Calculated properties

Ca₅(PO₄)₃ [P6₃/m] | Boltzmann equation in r²SCAN | mean phonon Γ/ω at 300 K (r2SCAN BTE): 8.92 %
Tl₂Cu₂ZrTe₄ [C222] | Boltzmann equation in r²SCAN | mean phonon Γ/ω at 300 K (r2SCAN BTE): 12.76 %
Mn₃OF₅ [Cmmm], temperature: 300 | Boltzmann equation in r²SCAN | mean phonon Γ/ω at 300 K (r2SCAN BTE): 3.15 % | relative coherence contribution to the lattice thermal conductivity at 300 K (BTE, r2SCAN): 13.32 %
Ge₃SbTe₆ [P2₁/m] | Boltzmann equation in r²SCAN+rVV10 | mean phonon Γ/ω at 300 K (r2SCAN BTE): 8.88 %
InSb₃Se₆ [R3m] | Boltzmann equation in r²SCAN+rVV10 | mean phonon Γ/ω at 300 K (r2SCAN BTE): 9.55 %
Mg₂ZnO₃ [Immm], temperature: 300 | Boltzmann equation in r²SCAN | mean phonon Γ/ω at 300 K (r2SCAN BTE): 1.89 % | relative coherence contribution to the lattice thermal conductivity at 300 K (BTE, r2SCAN): 3.10 %
Ag₂CdGeTe₂Se₂ [C2] | Boltzmann equation in r²SCAN+rVV10 | mean phonon Γ/ω at 300 K (r2SCAN BTE): 8.89 %
Tl2Cd2TeO6 [C2/m] | Boltzmann equation in r²SCAN | mean phonon Γ/ω at 300 K (r2SCAN BTE): 13.66 %
Bi2GeTe4 [R-3m] | Boltzmann equation in r²SCAN+rVV10 | mean phonon Γ/ω at 300 K (r2SCAN BTE): 8.61 %
Y4Ga2O [I4/mmm], temperature: 300 | Boltzmann equation in r²SCAN | mean phonon Γ/ω at 300 K (r2SCAN BTE): 22.66 %
Sc₄GeTe₄ [P4₁], temperature: 300 | Boltzmann equation in r²SCAN+rVV10 | mean phonon Γ/ω at 300 K (r2SCAN BTE): 1.03 % | relative coherence contribution to the lattice thermal conductivity at 300 K (BTE, r2SCAN): 6.20 %
Sc₃SbTe₃ [Pm3̄m], temperature: 300 | Boltzmann equation in r²SCAN+rVV10 | mean phonon Γ/ω at 300 K (r2SCAN BTE): 1.24 % | relative coherence contribution to the lattice thermal conductivity at 300 K (BTE, r2SCAN): 2.68 %
LaGaTe2 [Cmcm], temperature: 300 | Boltzmann equation in r²SCAN+rVV10 | mean phonon Γ/ω at 300 K (r2SCAN BTE): 1.16 % | relative coherence contribution to the lattice thermal conductivity at 300 K (BTE, r2SCAN): 2.25 %
ordered In₀.₁₂₅Ga₀.₈₇₅Bi [F4̄3m] | Boltzmann equation in r²SCAN+rVV10 | mean phonon Γ/ω at 300 K (r2SCAN BTE): 0.69 %
K2VS2F [P2/m], temperature: 300 | Boltzmann equation in r²SCAN | mean phonon Γ/ω at 300 K (r2SCAN BTE): 7.78 % | relative coherence contribution to the lattice thermal conductivity at 300 K (BTE, r2SCAN): 23.44 %
Ag₃ScCl₆ [R3̄] | Boltzmann equation in r²SCAN | mean phonon Γ/ω at 300 K (r2SCAN BTE): 25.70 %